According to DD-RSH-CAM, Y on V's site in scheelite-type YVO4 (space group I41/a) has a (+2/-1) defect level above the top of the valence band of 2.10 eV, a (+2/-1) defect level below the bottom of the conduction band of 3.61 eV, a (-1/-2) defect level above the top of the valence band of 2.61 eV and a (-1/-2) defect level below the bottom of the conduction band of 3.10 eV. At the HSE06 level, Mg on Zn's site next to a vacancy of Zn in InGaZnO4 (space group P2/m) (an ordered alloy) (remark: shallow levels aren't counted) shows a lowest stable charge state of -2 e. According to HSE06, ordered Hg$_{0.5}$Cd$_{0.5}$O (1 0 0) (space group C2/m, monoclinic) (terminated by O over HgCd, from the bulk band edges) has an ionization potential of 6.63 eV. According to r²SCAN+rVV10, NbNiTe$_5$ (0 1 0) (space group Cmcm, orthorhombic) (terminated by Te over 4 Te) has an out-of-plane displacement of outer tellurium atoms (positive away from the slab centre) of -0.01 Å. At the HSE06 level, the (100) surface of GaCrTeO6 (space group P42nm) (ending in 3 O over GaCrTe, from the bulk band edges) shows an ionization potential of 9.02 eV. At the r²SCAN+rVV10 level, the (100) surface of ZnAl2Te4 (space group I-4) (ending in 2 Te over ZnAl2) shows an out-of-plane displacement of outer tellurium atoms (positive away from the slab centre) of 0.13 Å. According to HSE06, Na on Zn's site next to interstitial Li in wurtzite ZnO (space group P63mc) (remark: a level of Na_Zn may be missing) has an E$_b$ for (Na$_\text{Zn}$-Li$_\text{i}$) (q = 0) formed from Na$_\text{Zn}$ (q = -1) + Li$_\text{i}$ (q = +1) (isolated defects minus complex) of 0.66 eV. At the HSE06 level, Sc on the Hf site neighboring Ta on the Hf site in baddeleyite-type hafnium oxide shows an E$_b$ for (Sc$_\text{Hf}$-Ta$_\text{Hf}$) (q = +1) formed from Sc$_\text{Hf}$ (q = 0) + Ta$_\text{Hf}$ (q = +1) (isolated defects minus complex) of 0.09 eV, an E$_b$ for (Sc$_\text{Hf}$-Ta$_\text{Hf}$) (q = 0) formed from Sc$_\text{Hf}$ (q = -1) + Ta$_\text{Hf}$ (q = +1) (isolated defects minus complex) of 0.28 eV, an E$_b$ for (Sc$_\text{Hf}$-Ta$_\text{Hf}$) (q = -1) formed from Sc$_\text{Hf}$ (q = -1) + Ta$_\text{Hf}$ (q = 0) (isolated defects minus complex) of 0.05 eV and an E$_b$ for (Sc$_\text{Hf}$-Ta$_\text{Hf}$) (q = -2) formed from Sc$_\text{Hf}$ (q = -1) + Ta$_\text{Hf}$ (q = -1) (isolated defects minus complex) of -0.16 eV. At the r2SCAN level, LiRuIn$_2$ (1 1 1) (space group Fm$\bar{3}$m, cubic) (terminated by Li over In) shows an E$_{vac}$ − E$_F$ of 2.88 eV. According to r²SCAN with HSE06 band edges, K on the Ba site in BaCu$_6$Ge$_2$S$_8$ (space group Pbcm, orthorhombic) has a (0/-1) defect level above the top of the valence band of 0.09 eV and a (0/-1) defect level below the bottom of the conduction band of 2.00 eV. According to r²SCAN+rVV10, GaOF (space group Pmmn, orthorhombic) has an E$_{exf}$ of 24.9 meV/Å², an E$_{exfoliation}$ of 47 meV/atom, a monolayer ionization energy of 8.52 eV, an E$_{vac}$ − E$_{CBM}$ (monolayer) of 4.11 eV and a monolayer thickness between outermost atomic centers of 4.21 Å. At the r2SCAN level, a neutral Ni vacancy defect in Ni$_7$Ir (space group Fm$\bar{3}$m, cubic) (lattice site 4a (0 0 0), μ_Ni at the Ni-rich limit) shows a formation enthalpy of 1.22 eV. According to r2SCAN, fluorite-type copper dialuminide (1 1 0) (terminated by CuAl$_2$ over CuAl$_2$) has an out-of-plane displacement of outer copper atoms (positive away from the slab centre) of -0.03 Å and an out-of-plane displacement of outer aluminum atoms (positive away from the slab centre) of -0.04 Å. At the r2SCAN level, the (001) surface of FeSi2 (space group P4/mmm) (ending in Si over Fe) shows a surface energy γ of 2.30 J m-2. At the r2SCAN level, the (010) surface of alpha-PbO2 (space group Pbcn) (ending in 2 O over Pb) shows a surface energy γ of 1.06 J m-2. At the r²SCAN with HSE06 band edges level, P on the S site in paracostibite (cobalt antimony sulfide) (Δμ at the growth limit of lowest defect ΔH$_f$) shows an E$_f$(q = 0, E$_F$ = E$_{VBM}$) of 1.29 eV and an E$_f$(q = -1, E$_F$ = E$_{VBM}$) of 1.30 eV. At the HSE06 level, SrMoAsO$_6$ (10$\bar{1}$0) (space group P312, trigonal) (terminated by As over 2 O, from the bulk band edges) shows an ionization potential of 5.76 eV. According to r²SCAN with HSE06 band edges, a Ti self-interstitial in TiGe$_2$O$_6$ (space group C2/c, monoclinic) (remark: further charges may be stable) has a (+4/+3) defect level above the top of the valence band of 2.10 eV, a (+4/+3) defect level below the bottom of the conduction band of 3.03 eV, a (+3/+2) defect level above the top of the valence band of 3.72 eV and a (+3/+2) defect level below the bottom of the conduction band of 1.40 eV. At the r2SCAN level, scheelite lutetium orthovanadate (0 0 1) (terminated by 2 O over LuV, from the bulk band edges) shows an electron affinity χ of 4.79 eV. At the r2SCAN level, YAg$_2$ (1 0 1) (space group I4/mmm, tetragonal) (terminated by Ag over Y) shows a half the trace of the surface stress tensor (tensile positive) of 0.0 N/m. At the r2SCAN level, Ba$_6$Mg$_7$F$_{26}$ (1 2 3) (space group Immm, orthorhombic) (terminated by half a plane of F over F, 2 F, F, half a plane of F and MgF$_5$) shows an occupied surface-state energy relative to the VBM of 0.56 eV, a lowest empty surface level below the bottom of the conduction band of 0.85 eV and a half the trace of the surface stress tensor (tensile positive) of 0.3 N/m. At the r²SCAN with HSE06 band edges level, Sb on the Sn site in chalcopyrite zinc tin phosphide (space group I$\bar{4}$2d, tetragonal) (Δμ at the growth limit of lowest defect ΔH$_f$) shows a formation energy ΔE$_f$ with the Fermi level at the center of the bandgap of 1.10 eV. According to DD-RSH-CAM, a Sc self-interstitial in Sc$_6$TeO$_{12}$ (space group R$\bar{3}$, rhombohedral) has a (+3/+1) defect level above the top of the valence band of 4.32 eV and a (+3/+1) defect level below the bottom of the conduction band of 2.36 eV. According to r²SCAN with HSE06 band edges, Mo on Sr's site in scheelite-type SrMoO4 (space group I41/a) has an unpaired electron number in the q = -2 state of 2. At the r²SCAN on a learned potential's paths level, Ti$_\text{i}$ migration in D019 trititanium aluminide (path: the easiest) shows a migration energy ΔE$_m$ of 1.26 eV. At the r²SCAN+U level, Ti4O5 (space group I4/m) shows a magnetic moment of 0.00 μ_B/atom. At the r²SCAN+rVV10 level, VTeSe$_4$ (space group C2/m, monoclinic) shows an E$_{exf}$ of 18.8 meV/Å², an E$_{exfoliation}$ of 76 meV/atom, an exfoliation energy relative to a lower-energy bulk stacking of 19.9 meV/Å², a Fermi-level DOS of the isolated layer of 0.17 per eV per atom and a monolayer band overlap of 0.33 eV. According to r2SCAN, Al on the Ga site neighboring an O vacancy defect in β-gallium oxide (space group C2/m, monoclinic) (remark: Al_Ga–v_O(+2) has rearranged away from the named sites) has a metastable (+2/+1) defect level above the top of the valence band of 2.45 eV. At the r²SCAN+U level, the (110) surface of Sr2MnSi2O7 (space group P-421m) (ending in half a plane of Mn over 2 O) shows an out-of-plane displacement of outer manganese atoms (positive away from the slab centre) of -0.53 Å. At the r2SCAN level, the (100) surface of Cu13Ge3MoS16 (space group P-43n) (ending in Cu5Ge (out of Cu7Ge) over 8 S, Cu6Ge2Mo, 8 S, Cu7Ge and 8 S and, on the other side, ending in 2 Cu (out of Cu7Ge) over 8 S) shows a mean specific surface energy of 0.71 J m-2 and a half the trace of the mean surface stress tensor (tensile positive) of -0.2 N/m. According to r2SCAN, the (10-11) surface of MoRu3 (space group P-6m2) (ending in Mo over Ru) has an E$_{vac}$ − E$_F$ of 4.62 eV. According to r2SCAN, the (001) surface of CsCu5Se3 (space group Pmma) (ending in Cs over 2 Se) (remark: The ionisation energy lies outside the usual range, so it may be wrong) has a half the trace of the surface stress tensor (tensile positive) of -0.2 N/m.